| Crystal | Symmetry | System | Theory | Remark | Result | experimental value |
|---|---|---|---|---|---|---|
| WP (tungsten phosphide) | #109 | (110) slab, 6.8 Å slab | WC | doubtful: it includes the strain energy of another functional's geometry | E_surf 2.08 J/m² | - |
| CaSiGe(11-20) | #160 | 11.7 Å slab | r2SCAN+D3(BJ) | - | DOS near E_F (about ±0.2 eV) 0.234 states/eV per atom | - |
| HfZrVN3 | P3m1 | (11-20) surface, 9.5 Å film | DFT (PBE) | doubtful | calculated electronic band gap 0.00 eV | - |
| rutile stannic oxide(100) | #136 | 4.8 Å slab | HSE06@PBE | - | EA 6.08 eV | SnO2 (P42/mnm): electron affinity 4.8 eV |
| ordered Ga0.5Al0.5As | #10 | point defect Si_As (next to 1 Al, 1 As and 2 Ga), 1 out of 16 | DFT (PBEsol) | - | calculated ε(lowest unoccupied) − ε(highest occupied) 0.000 eV | - |
| FeNbO4 (iron orthoniobate) | #65 | (010) slab, 13.4 Å slab | DFT (PBEsol) | not the ground state | max. atomic spin moment m_s 3.927 μ_B | - |
| BaAlSiH | P3m1 | (11-20) surface, 8.6 Å film | DFT (PBEsol) | - | distance between the top and bottom atomic planes of the slab 8.913 Å; minimum distance between any two atoms 1.670 Å | - |
| LiCoF4(010) | #14 | 9.6 Å slab | PBE+U | not the ground state | IP 8.80 eV | - |
| CuAgBr2 | R3m | (11-20) surface, 8.1 Å film | RPBE | - | IP 5.27 eV | - |
| LiCd | #187 | point defect Ga_Cd, 1 out of 18 | DFT (PBE) | - | DOS near E_F (about ±0.4 eV) 0.386 states/eV per atom | - |
| ordered GaP0.2As0.8 | #8 | point defect V_As^{0} (site 1 of 4), simulation box of 30 atoms | r2SCAN meta-GGA | - | average outward displacement of the defect's nearest neighbors -0.205 Å; maximum change in position of a host atom 0.723 Å | - |
| W2SSe3 | C2/m | sheet, 2 layers | r2SCAN+D3(BJ) | - | IP 4.97 eV | - |
| W2MoGe2Si4(100) | #42 | 9.2 Å slab | r2SCAN+rVV10 | - | DOS near E_F (about ±0.2 eV) 0.492 states/eV per atom | - |
| SnSiO4 | P-421m | (100) surface, 4.5 Å film | HSE06@PBE | - | calculated electronic band gap 4.48 eV | - |
| Ti2ZrCN2(110) | #107 | 8.7 Å slab | DFT (PBEsol) | - | E_surf 1.51 J/m² | - |
| ordered Zr0.5Ti0.5O2(110) | #12 | 10.9 Å slab | DFT (PBEsol) | - | E_surf 0.65 J/m² | - |